Computed values

We ran r²SCAN on InAs (F-43m) with Zn on 3.12% of the In sites (5.6×10²⁰ cm⁻³) (periodic array of neutral dopants, at the undoped r2SCAN+rVV10 lattice) (remark: not checked against measurements) and found that its average relative change in lattice parameter for an unconstrained cell is -0.256 %, its linear lattice strain per unit dopant concentration is -4.61 Å3 and its calculated Eg(strained) − Eg(unstrained) for the dopant-induced lattice strain alone is 0.042 eV.

We ran optB88-vdW on rev-vdW-DF2 geometries on an ordered monolayer of the phosphonic acid C6H7O3P (R-PO(OH)2 → RPO3* + H2, R = phenyl) on bare Mo(110) (4.09 molecules per nm², 2 per cell) (remark: this kind of calculation missed its lab check; such changes were mostly too negative; noisy by about 0.05 eV) and found that its ΔΦ is -1.63 eV.

We ran HSE06-D3(BJ)//r2SCAN+rVV10 on the reaction O-H* + AlMe2(OiPr) → O-AlMe(OiPr)* + CH4 (first ligand exchange) on hydroxylated m-ZrO2(001), OH_br density = 7.5 nm⁻² (br = bridging) (surface cell area 1.07 nm²) (remark: r2SCAN+rVV10 missed its lab check on barriers) and found that its Ea from the adsorbed state is 0.80 eV, its saddle-point energy relative to the separated reactants is -2.05 eV and its reverse barrier height with respect to the products in their adsorbed state is 1.00 eV.

We ran B2GP-PLYP-D3(BJ)//ωB97X-D3(BJ) on the gas-phase dissociative electron attachment e⁻ + ZnH(NMe2) → Zn(NMe2)⁻ + H (remark: not checked against measurements) and found that its thermochemical threshold Eth(0 K) is 2.05 eV.

We ran harmonic transition-state theory on RPBE//rev-vdW-DF2 on the reaction AlH2(iPr-amd)* → AlH2* + iPr-amd* on Al-terminated θ-CuAl2(001) (iPr-amd: N,N'-diisopropylacetamidinate) (remark: the barrier may be too low, as DFT didn't follow the whole path; DFT didn't follow the whole path) and found that its log10 of the reverse rate constant in s⁻¹ at 300 °C, per site at unit coverages is 3.6 and its log10 of the reaction probability per gas-surface collision at 300 °C is -13.7.

When gaseous ZrCl4(AsH3) (name: (arsine)tetrachlorozirconium) is calculated with binary-encounter-Bethe (BEB) theory on Hartree-Fock orbitals with an ωB97M-V threshold (remark: not checked against measurements; Hartree-Fock's electronic state may differ from DFT's), the electron-impact ionisation rate coefficient for Maxwellian electrons at kT = 2 eV is 3e-16 m³/s, the electron-impact ionisation rate coefficient for Maxwellian electrons at kT = 3 eV is 3.2e-15 m³/s, the electron-impact ionisation rate coefficient for Maxwellian electrons at kT = 5 eV is 2.4e-14 m³/s and the electron-impact ionisation rate coefficient for Maxwellian electrons at kT = 10 eV is 1.4e-13 m³/s.

When Ta,N-codoped polar orthorhombic Hf0.5Zr0.5O2 (Pca2₁) with Ta on 3.12% of cation sites and N on 1.56% of anion sites (zero stress, single Zr16Hf15TaO63N SQS, single domain, axis 1 ∥ long axis, axis 3 ∥ P (fluorite reference)) is calculated with LDA (remark: not checked against measurements), the piezoelectric tensor component d33 is -2.7 pm/V, the piezoelectric tensor component d31 is -1.3 pm/V, the piezoelectric tensor component d32 is -2.3 pm/V, the piezoelectric tensor component d15 is -2.1 pm/V, the piezoelectric tensor component d24 is 8.4 pm/V and the effective thin-film piezoelectric constant d33,f, clamped in plane, along c is -3.96 pm/V.

We ran optB88-vdW//rev-vdW-DF2 on the reaction AlFI* → AlF* + I* on Al-terminated γ-TiAl(110) (remark: the same calculation in rev-vdW-DF2 missed its lab check) and found that its activation energy (Ea) relative to the adsorbed reactant state is 0.30 eV.

When the gas-phase reaction ZnH(NEt2) → ZnH2 + EtN=CHMe is calculated with CCSD(T)//PBE0-D3(BJ) (remark: not checked against measurements), the ΔH(298 K) of reaction is 110.5 kJ/mol.

We ran r2SCAN+rVV10 on a free-standing (001) film of 12 cation layers cut from polar orthorhombic (Pca21) HfO2 (polar axis c, with 1 × (F⁻ added on the positive face and O replaced by F on the negative face) per 26 Å² cell) (remark: not checked against measurements) and found that its mid-film polar off-centering as a proportion of bulk, measured along the bulk off-centering direction is 109 %, its absolute in-plane polar displacement of the cations with respect to the anions at mid-film is 0.002 Å and its polar displacement Δz (cation minus anion) in the central layers of the slab, toward the positive surface is 0.312 Å.

When a Si atom (bonded to 3 O at 1.55 to 1.56 Å; 0.0 Å from the defect's centre; 4.5 Å into the amorphous SiO2 from the interface) at a Si dangling bond (backed by three O) (charge +1; 4.5 Å into the amorphous SiO2 from the interface) in a stack of SiO2/Si(111) stack is calculated with HSE (remark: one small model of the interface), the silicon partial atomic charge (IAO scheme, ground state) is 1.91 e.

When substitutional Ag in diamond cubic Si in Fd-3m, #227 (charge -2, spin 1/2, about C1 symmetry, nucleus: Si with 4 Si at 2.36 to 2.37 Å, 7.64 Å from the atom with the most spin) is calculated with HSE (remark: the isotropic part lacks core polarization), the smallest-magnitude principal value of the ²⁹Si hyperfine tensor is -26.4 MHz, the intermediate-magnitude principal value of the ²⁹Si hyperfine tensor is -27.2 MHz and the largest-magnitude principal component of A(²⁹Si) is -37.1 MHz.